Task: estimate the r²SCAN+D4 result for B$_2$TeO$_6$ (P2$_1$/c, no. 14).
Answer: ΔE$_f$ -1.84 eV atom⁻¹

Task: estimate the r²SCANh result for Sr$_3$EuSn$_{12}$O$_{16}$ (P$\bar{6}$, no. 174).
Answer: ΔE$_f$ -1.81 eV atom⁻¹

Q: What does DFT (r2SCAN) give for FrLi$_2$Al$_6$Sb$_3$Te$_6$ (P$\bar{4}$m2, no. 115)?
A: The ΔE$_f$ is -0.66 eV atom⁻¹.

Q: What does DFT (r2SCAN) give for Mg$_3$Sb$_2$O$_8$ (I$\bar{4}$2d, no. 122)?
A: The ΔE$_f$ is -2.15 eV atom⁻¹.